We ran r²SCAN on monoclinic Na3Cu2IrO6 [C2/m, no. 12] and found that its ΔE_hull is 33 meV per atom, its E_coh per atom is 4.13 eV per atom, its crystal density is 6.40 g cm⁻³, its formation enthalpy with spin-orbit coupling is -1.207 eV per atom and its cohesive energy including spin-orbit coupling is 4.08 eV per atom. We ran r2SCAN+U on monoclinic Li4Cu3Mn(PO4)4 [Pm, no. 6] and found that its average atomic basin volume of lithium from Bader analysis is 3.2 Å³, its average atomic basin volume of copper from Bader analysis is 9.5 Å³, its average atomic basin volume of manganese from Bader analysis is 10.0 Å³, its average atomic basin volume of phosphorus from Bader analysis is 2.8 Å³ and its average atomic basin volume of oxygen from Bader analysis is 13.9 Å³. We ran r²SCAN on Nb3Rh2Pd [P4/mmm] and found that its hyperbolic bandwidth is 0.00 eV and its interband ε_2 averaged over 800–2500 nm is 42. When rhombohedral SrLa2Ir [R-3m, no. 166] is calculated with r²SCAN, the strontium site moment is 0.07 μB. We ran r²SCAN on hexagonal W2AlB [P6_3/mmc, no. 194] and found that its bare Drude plasma energy is 5.09 eV, its smallest principal value of unscreened ħω_p is 3.16 eV, its energy of the lowest-lying plasmon is 22.78 eV, its absorptance averaged over the solar spectrum in the opaque limit is 48 %, its T_vis of a 10 nm film is 31 % and its hyperbolic bandwidth is 0.07 eV. We ran r2SCAN+rVV10 on rhombohedral EuSn2I6 [R-3m, no. 166] and found that its formation energy per atom is -0.96 eV per atom. When tetragonal Cs2TiIBr5 [I4mm, no. 107] is calculated with r2SCAN+rVV10 shifted to the HSE06 gap, the zero-frequency electronic refractive index is 2.08, the electronic contribution to the dielectric constant is 4.31, the refractive index n (λ = 589 nm) is 2.36, the birefringence Δn at long wavelengths is 0.050, the refractive-index anisotropy at 589 nm is 0.176 and the energy at which direct absorption first reaches 1 per micrometre is 2.22 eV. We ran r²SCAN on LiGdSe2 [R-3m] and found that its mean combined spin moment of each Gd atom and the polarization it induces is 7 μB.